First-principles data

H interstitial near the nitrided SiO2/4H-SiC interface on the polar faces, 1.2 Å into the amorphous SiO2 from interface 2, the C face, (000-1), of 4H-SiC against nitrided SiO2, bonded to 1 N at charge +1, bonded to 1 O at charge -1
functional: HSE06
remark: one site in one model; a metastable level; the H stays a proton, with its electrons on the stack's own atoms; its depth differs with its charge; this method missed its lab check; includes rebonding
mass-weighted distortion ΔQ (+1/0): 6.2 amu^½ Å

zinc blende AlN co-doped with 16.7% Zn and 16.7% Zr on the cation sites, fully relaxed Al32Zn8Zr8N48 supercell, one special quasi-random structure
functional: HSE06 on r²SCAN+rVV10 geometries
remark: this method missed its lab check
computed electronic band gap (counting any defect levels): 2.98 eV

H-terminated Si(001)-(2×1) under +3.0% in-plane strain, reaction Ge (second layer) + Si (top layer) → Ge (top layer) + Si (second layer) (direct exchange between the top two layers; the two bonded atoms swap places directly, with no adatom or vacancy to help), periodic surface cell, 2.51 nm²
functional: HSE06-D3(BJ)//r²SCAN+rVV10 with a ωB97M-V cluster correction
remark: not checked against measurements
E_rxn: 0.16 eV

amorphous SiO2 film surface with an areal OH density of 4.1/nm², H2O adsorbed on a full inhibitor layer of butylphosphonic acid (bound by BuPO3H2 + OH* → PC4H10O3* + H2O; 3.4 per nm²), lateral cell area 1.45 nm², under 10 Pa of gas
functional: transition-state theory on rev-vdW-DF2//r²SCAN+rVV10
remark: r2SCAN+rVV10 missed its lab check on layers' densities and losses; one patch of a glass that a learned potential made; the slab has a lower form
log10 of the fractional coverage of physisorbed or chemisorbed intact molecules in equilibrium with the gas at 250 °C, not counting reactions: -4.0

TiN (Fm-3m), Ar trapped at a vacancy of Ti, Ar next to 6 N and 12 Ti, including the vacancy's formation, Ar taken from Ar gas, removed Ti referred to the pure element
functional: RPBE on rescaled r²SCAN geometries
remark: not checked against measurements
heat of solution without zero-point correction: 11.19 eV
energy of dissolution (r2SCAN ZPVE included): 11.25 eV

AlHCl2 adsorbed on Al/Co-terminated CoAl(110)
functional: rev-vdW-DF2
remark: this method missed its lab check
surface binding energy of the adsorbate, Eb (negative if bound): -2.75 eV
ΔEf (vs. Al(s), HCl(g), H2(g)): -4.41 eV

Si–O bond cleavage in Si(OSiH3)2Cl-OSiH3 (a cluster model of SiO2) by F⁻ in aqueous solution, 3 additional explicit water molecules, 1 M etchant, associative mechanism
functional: ωB97M-V/C-PCM//B3LYP-D4
remark: this method missed its lab check
complexation free energy at 25 °C (reactant complex minus separated reactants): 38.1 kJ/mol
activation free energy from the separated reactants to the first transition state (Si–F bond formation) at 25 °C: 34.4 kJ/mol
ΔG(INT) vs. separated reactants (adduct, 25 °C): -9.8 kJ/mol
ΔG_TS2 relative to the free reactants (Si-O breaking, T = 25 °C): 88.5 kJ/mol
product-complex free energy at 25 °C, referenced to the free reactants: 5.3 kJ/mol

zinc-blende indium monoarsenide (#216), P at the In position (P_In), net charge +2 per defect, number density 1 x 10^20/cm^3, scattering by free charge carriers excluded
functional: HSE06 (partly with r²SCAN force constants) + T-matrix and Boltzmann transport
remark: the same calculation in r2SCAN missed its lab check on dopants that give free carriers
lattice thermal conductivity at room temperature with defect scattering from the mass difference only: 22.2 W/(m K)

monoclinic (P21/c) ZrO2 with Si on 6.25% of the cation sites, clamped to the polar phase's (001) plane at -2% biaxial strain, in its own lowest orientation, one quasi-random Zr30Si2O64 cell
functional: r²SCAN+rVV10
remark: not checked against measurements; the monoclinic phase is strongly distorted
direction-averaged clamped-strain static permittivity: 19.0
zero-frequency out-of-plane permittivity, strain-clamped, with the long axis along the film normal and an in-plane twofold axis: 17.2
⟨ε∞⟩: 4.76
lowest principal static dielectric constant at constant strain: 16.6
intermediate principal static dielectric constant at constant strain: 18.3
highest principal component of the static clamped-strain permittivity: 22.1

Bi-doped polar orthorhombic HfO2 (Pca2₁) with Bi on 6.25% of cation sites and charge-compensating vacancies on 1.56% of O sites, cell and ions relaxed to zero stress, single Hf30Bi2O63 SQS cell, single-domain state, 1 along the long axis, 3 along P measured from the fluorite phase
functional: r²SCAN+rVV10
clamped-ion piezoelectric constant e33: 0.63 C m⁻²
relaxed-ion minus clamped-ion piezoelectric constant e33: -1.96 C m⁻²
elastic constant C33 without internal-strain relaxation: 436 GPa

otherwise clean GaN(10-10), reaction NH3(g) + H* → NH2* + H2(g) (exchange with a surface group; the molecule's H atom bonds to the surface group's H atom, and the rest of the molecule stays on the surface) at a surface Ga atom, 1.32 nm² cell
functional: r²SCAN+rVV10
ZPE correction to the activation barrier, relative to the adsorbed state: -0.18 eV
zero-point energy correction to the transition-state energy relative to the separated reactants: -0.05 eV
zero-point correction to E_ads before reaction: 0.12 eV
zero-point correction to ΔE_rxn, from the separated reactants to the separated products: -0.13 eV

elemental silicon-I, S–vacancy pair (S_Si–V_Si), charge +1, spin 1/2, about Cs symmetry, nucleus: Si with 4 Si at 2.35 to 2.36 Å, 3.83 Å from the atom with the most spin, mean of 2 alike
functional: r²SCAN on HSE06 geometries
atomic spin population (Voronoi partitioning): 0.037 electrons

Cl substituting for Si at the metastable form of the coincidence interface of C54 TiSi2(001) with N-terminated wurtzite AlN(000-1), one solute atom per 0.79 nm², matched at 4:9 surface cells, rotated by 0.1°, AlN strained by 2.5% and 1.9%, with a the shortest axis and c the longest
functional: r2SCAN
remark: this method missed its lab check; an idealized interface, with no sites tried inside the AlN; the clean interface may be only metastable; the conductor would break within itself first; includes a transfer of charge that parted faces wouldn't have
ΔW_sep per solute atom (Rice-Wang), solute on the AlN fracture surface, negative for embrittlement: 0.35 eV
areal change in work of separation caused by the solute (negative if embrittling), solute on the AlN fracture surface: 0.07 J/m²

fluorine substituting for oxygen in amorphous indium gallium zinc oxide (In:Ga:Zn = 2:3:1), where the removed O had bonds to Ga (1.86 Å), Zn (2.05 Å) and In (2.10 and 2.30 Å)
functional: HSE06 (relaxed in HSE06)
remark: a learned potential made the glass; not checked against measurements; one site in one model
incorporation energy of ½F2 into the O vacancy (initial charge 0, final charge +1, Fermi energy at the CBM, negative if exothermic): -3.89 eV
incorporation energy of ½F2 into the O vacancy (initial charge +2, final charge +1, Fermi energy at the CBM, negative if exothermic): -3.27 eV

amorphous InGaZnO4 (cooled at 270 K/ps), O atom (bonded to 2 In and 2 Zn; 2.74 Å from the defect) at an O vacancy holding two H (charge +2; as one H on metal and a hydroxyl; the missing O was bonded to 2 Ga and 1 Zn; nearest metals Ga at 1.8 Å, Zn at 1.9 Å, Ga at 2.4 Å, In at 2.8 Å and Zn at 3.6 Å)
functional: r2SCAN
remark: not checked against measurements; a learned potential made the glass; includes a lasting rearrangement of the glass; without the cell's charged background, about 0.2 eV higher per unit of positive charge; with the core hole its sign may differ
initial-state contribution to the O 1s binding energy shift from the average over O atoms in the defect-free film: 0.25 eV
initial-state ΔBE(O 1s) vs. the same atom without the defect: 0.11 eV

orthorhombic Pd2Zn (#62)
functional: optB88-vdW//rev-vdW-DF2
remark: not checked against measurements; counts from a falsely ferromagnetic state of an element
ΔfG at T = 200 °C within the harmonic approximation: -0.450 eV/atom
ΔfG at T = 300 °C within the harmonic approximation: -0.448 eV/atom
ΔfG at T = 400 °C within the harmonic approximation: -0.446 eV/atom

Au (Fm-3m), free-standing 1.52 nm diameter [110] nanowire, 30 atoms per repeat
functional: PBEsol + non-self-consistent spin-orbit coupling on rescaled r²SCAN geometries
N(EF): 0.303 states/(eV atom)

the reaction CH3N(CH3)CH2C(CH3)(O)O* → CH3N(CH3)CH2C(CH3)O* + O* on Cu(111)
functional: RPBE//rev-vdW-DF2
remark: not checked against measurements
energy of reaction with all species adsorbed separately: 0.16 eV

cubic In3AlAs4 (#215), P at the As position (P_As), ordered alloy
functional: r²SCAN+rVV10
Bader charge on P for defect charge state q = 0: -1.27 e

bare, unpassivated (001) surface of the C54 polymorph of TiSi2, surface Ti atom (bonded to 8 Si, and to C of the adsorbate; 0.1 Å above the adsorbate-free surface's top heavy atom) beside intact adsorbed MgCp2, adsorption density 0.64 nm⁻²
functional: RPBE ΔSCF on r²SCAN+rVV10 geometries
remark: its lab check passed, but had no case like this; the thin slab distorts; the surface is metastable, as it has a lower form; partly dissociated, with a bond stretched by over 18%; its calibration, in a metal, may not carry over
Ti 2p3/2 core-level binding energy relative to EF (calibrated against one experimental peak): 454.05 eV

amorphous In-Ga-Zn oxide (In:Ga:Zn = 4:2:3), Zn atom (bonded to 5 O; 3.64 Å from the defect) at an O vacancy holding two H (charge +2; as one H on metal and a hydroxyl; the missing O was bonded to 4 In; nearest metals In at 2.1 Å, In at 2.3 Å, In at 2.6 Å, In at 2.6 Å and In at 3.3 Å)
functional: r2SCAN
remark: not checked against measurements; a learned potential made the glass; without the cell's charged background, about 0.2 eV higher per unit of positive charge; with the core hole its sign may differ
initial-state contribution to the Zn 1s binding energy shift from the average over Zn atoms in the defect-free film: -0.38 eV
initial-state ΔBE(Zn 1s) vs. the same atom without the defect: -0.01 eV

O solute atom at the Σ3 (111) symmetric tilt grain boundary about [1-10] in fcc Ir, 1 solute atom per 0.77 nm²
functional: PBEsol
remark: only its sign in r2SCAN was checked against measurements
change in Griffith work of interfacial separation per solute atom (Rice-Wang, negative if embrittling), solute at the energetically preferred site on either fracture surface: -3.91 eV

gaseous AlCl(NiPr2), name: chloro(diisopropylamido)aluminium
functional: ωB97M-V//ωB97X-D3(BJ)
change in cation energy upon geometry optimization from the neutral structure: -1.59 eV
anion relaxation energy (E_relaxed − E_neutral geometry): -0.48 eV

transfer of 2 AlCl3 units from the solid to the gas phase as Al2Cl6, layered C2/m structure, 2 f.u. per primitive cell
functional: rev-vdW-DF2
remark: this method missed its lab check on differences between like compounds; this functional's sublimation energies depend on the pseudopotentials
sublimation energy at 0 K without ZPE: 133.7 kJ/mol
sublimation enthalpy ΔH_sub at 298 K: 129.9 kJ/mol

aqueous complexation reaction [Mn(H2O)6]2+ + C3H4N2 = [Mn(C3H4N2)(H2O)5]2+ + H2O, ligand, in any protonation state: imidazole
functional: PBE0-D3(BJ)/SMD//B3LYP-D4 with no outer waters
remark: the same calculation in ωB97M-V/SMD missed its lab check; the method's mean absolute error on like measurements is 8.8 log units
binding constant expressed as log10 K at 25 °C: 2.4

amorphous phase of In-Ga-Zn-O with 1:3:2 cation stoichiometry, In atom (bonded to 6 O; 3.04 Å from the defect) at interstitial H (charge -1; as H on metal; nearest metals Zn at 1.6 Å, Ga at 2.2 Å, Zn at 2.7 Å, Ga at 2.9 Å and In at 3.0 Å)
functional: HSE06 on r²SCAN geometries
remark: such values missed their lab check, which had only other elements; a learned potential made the glass; usually not the lowest form at this charge
¹¹⁵In nuclear quadrupole coupling constant (C_Q): 197 MHz

amorphous HfO2 film surface with an areal OH density of 6.7/nm², (cyclopentadienyl)tris(dimethylamido)hafnium adsorbed on a full inhibitor layer of benzenethiol (bound by PhSH + OH* → C6H5S* + H2O; 4.2 per nm²), simulation cell cross-section 1.19 nm²
functional: ωB97M-V//r²SCAN+rVV10
remark: not checked against measurements; one patch of a glass that a learned potential made
molecular adsorption energy (negative if bound): -0.95 eV

Ge–Si bond-breaking reaction of the SiGe model cluster GeH2(SiH3)-SiH3 with HF and AcOH in water, reactants plus 3 explicit H2O, preformed etchant complex conc. 1 M, direct non-adduct route
functional: r²SCAN-D4/SMD//B3LYP-D4
remark: this method missed its lab check; the change with temperature is unreliable; ωB97M-V's barriers for Ge and SiGe are far above those from measured etch rates
log₁₀(k_TST/s⁻¹) per bond (80 °C, [preassociated etchant] = 1 M): -12.3

gaseous Ge(allyl)Me2, name: (allyl)dimethylgermanium
functional: ωB97M-V//ωB97X-D3(BJ)
remark: not checked against measurements
adiabatic EA: 1.43 eV

gaseous SiMe2(CF3), name: dimethyl(trifluoromethyl)silicon
functional: B2GP-PLYP-D3(BJ)//ωB97X-D3(BJ)
remark: not checked against measurements
vertical IE: 8.34 eV
adiabatic ionization energy: 7.24 eV
E(neutral) − E(anion) with both at the neutral equilibrium geometry: 0.95 eV
vertical detachment energy of the anion: 2.26 eV

CHCHC adsorbed on the nitrogen-terminated (10-11) face of epsilon-phase TaN
functional: r²SCAN+rVV10//rev-vdW-DF2
remark: the same calculation in rev-vdW-DF2 missed its lab check
formation energy (reference species: CH4(g), H2(g)): 2.98 eV

gas-phase reaction GeCl3(SH) → GeCl3 + SH
functional: CCSD(T)//PBE0-D3(BJ)
remark: not checked against measurements
enthalpy of bond dissociation at 298 K: 309.1 kJ/mol